Within r2SCAN, TiIr2 (C2/m) is found to have a bulk modulus K of 288 GPa. Within r2SCAN+U, wurtzite MnO (P63mc) is found to have a bulk modulus K of 118 GPa. When MnO (rock salt, Fm-3m) is measured, the bulk modulus is 147.27 GPa (296 K, adiabatic, pulse ultrasonics). beta-MoO3 (P21/c) was studied in r2SCAN, where its bulk modulus K equals 32 GPa. Within r2SCAN, CuCr4SnSe8 (F-43m) is found to have a bulk modulus K of 69 GPa. BiNiCrO5 (P-1) was studied in r2SCAN+U, where its bulk modulus K equals 70 GPa. Within r2SCAN+rVV10, Bi4Te3 (R-3m) is found to have a bulk modulus K of 33 GPa. CaScPd6 (#123) was studied in r2SCAN, where its bulk modulus K equals 127 GPa. IrGe4 (#68) was studied in r2SCAN, where its bulk modulus K equals 109 GPa. Within r2SCAN, Ba2AgSn6 (#164) is found to have a bulk modulus K of 39 GPa. Within r2SCAN, MnAuZn6 (P4/mmm) is found to have a bulk modulus K of 106 GPa. Within r2SCAN, ScHf4NbSi4 (#83) is found to have a bulk modulus K of 148 GPa. HfMnRuIr (#216) was studied in r2SCAN, where its bulk modulus K equals 209 GPa. Within r2SCAN, Y3GaC3 (Pmma) is found to have a bulk modulus K of 88 GPa. Within r2SCAN, MgHf3Fe8 (#160) is found to have a bulk modulus K of 133 GPa. VFe4Ni3 (#71) was studied in r2SCAN, where its bulk modulus K equals 183 GPa. Y3PdSi3 (#12) was studied in r2SCAN, where its bulk modulus K equals 101 GPa.